Computed values

* Y3IrSn3 (No. 12): DFT-r2SCAN average Bader charge of Y 1.61 e, average Bader charge of Ir -1.87 e, average Bader charge of Sn -0.98 e
* CuPt2Se4 (No. 10): DFT-r2SCAN average Bader charge of Cu 0.45 e, average Bader charge of Pt 0.17 e, average Bader charge of Se -0.20 e
* C8H4CaO4 (No. 14): r²SCAN+rVV10 average Bader charge of Ca 1.66 e, average Bader charge of H 0.06 e, average Bader charge of C 0.42 e, average Bader charge of O -1.31 e
* Sc4GeSiN2 (P-6m2): DFT-r2SCAN average Bader charge of Sc 1.63 e, average Bader charge of Ge -1.26 e, average Bader charge of Si -1.31 e, average Bader charge of N -1.98 e
* Rb2Tm2NpS6 (No. 12): r²SCAN+rVV10 average Bader charge of Rb 0.83 e, average Bader charge of Tm 1.98 e, average Bader charge of Np 2.05 e, average Bader charge of S -1.28 e
* Tl3CeSb2Te6 (No. 12): r²SCAN+rVV10 average Bader charge of Tl 0.45 e, average Bader charge of Ce 1.67 e, average Bader charge of Sb 0.68 e, average Bader charge of Te -0.73 e
* C8H18I4Si2 (P-1): r²SCAN+rVV10 average Bader charge of Si 1.69 e, average Bader charge of C -0.19 e, average Bader charge of H 0.01 e, average Bader charge of I -0.53 e
* Hf2In (I4/mmm): DFT-r2SCAN average Bader charge of Hf 0.48 e, average Bader charge of In -0.83 e
* TaNbSe3 (No. 11): DFT-r2SCAN average Bader charge of Ta 1.51 e, average Bader charge of Nb 1.24 e, average Bader charge of Se -0.92 e
* GaTiI4 (No. 12): r²SCAN+U+rVV10 average Bader charge of Ga 0.57 e, average Bader charge of Ti 1.60 e, average Bader charge of I -0.54 e
* Y4GaAl12 (No. 229): DFT-r2SCAN average Bader charge of Y 1.41 e, average Bader charge of Ga -1.19 e, average Bader charge of Al -0.37 e
* Mg4GeSe6 (No. 9): r²SCAN+rVV10 average Bader charge of Mg 1.66 e, average Bader charge of Ge 1.05 e, average Bader charge of Se -1.28 e
* Cr2TiO8 (No. 15): r²SCAN+rVV10 average Bader charge of Cr 2.19 e, average Bader charge of Ti 2.31 e, average Bader charge of O -0.84 e
* C16H18Cl2O2Sn (No. 2): r²SCAN+rVV10 average Bader charge of Sn 1.84 e, average Bader charge of H 0.06 e, average Bader charge of C 0.05 e, average Bader charge of O -1.18 e, average Bader charge of Cl -0.65 e
* ScTi4Fe5 (P4/mmm): DFT-r2SCAN average Bader charge of Sc 1.37 e, average Bader charge of Ti 1.29 e, average Bader charge of Fe -1.31 e
* Ta6NbRu (No. 139): DFT-r2SCAN average Bader charge of Ta 0.22 e, average Bader charge of Nb 0.18 e, average Bader charge of Ru -1.47 e